{"formula": "monoclinic AgAsS2", "sg": "C2/c", "xc": "r2SCAN+rVV10", "density [g/cm³]": 5.11, "energy above competing phases [meV/atom]": 30, "cohesive energy [eV/atom]": 3.24, "lab value": "AgAsS2 (smithite, C2/c): density = 4.88 g/cm³"}
{"formula": "orthorhombic La2Ni2Sn", "sg": "Cmmm", "xc": "DFT-r2SCAN", "magnetic moment [μB/atom]": 0.0}
{"formula": "tetragonal lithium fluoride (LiF)", "sg": "P42/mnm", "xc": "DFT-HSE06", "computed least direct gap [eV]": 9.84, "lab value": "LiF (Fm-3m): band gap = 13.7 eV (single crystal, optical absorption)"}
{"formula": "KZr3C2O2", "sg": "R-3m", "xc": "DFT-r2SCAN", "density [g/cm³]": 5.58, "energy above competing phases [meV/atom]": -3, "cohesive energy [eV/atom]": 6.79, "states at Fermi level [per eV per atom]": 0.11}
{"formula": "trigonal Zr2CSe2", "sg": "P-3m1", "xc": "r2SCAN+rVV10", "density [g/cm³]": 5.92, "energy above competing phases [meV/atom]": 155, "cohesive energy [eV/atom]": 6.25, "states at Fermi level [per eV per atom]": 0.24}
{"formula": "Rb2Na3Nb5O15", "sg": "R3c", "xc": "r2SCAN+rVV10", "volume [Å³/atom]": 13}
{"formula": "rhombohedral Bi4Ti2SnO12", "sg": "R3", "xc": "DFT-r2SCAN", "computed band gap [eV]": 3.1}
{"formula": "tetragonal Ti2Rh", "sg": "I4/mmm", "xc": "r2SCAN, for the best-conducting or the mean polarisation", "energy of the lowest plasmon for the best-conducting or the mean polarisation [eV]": 10.08}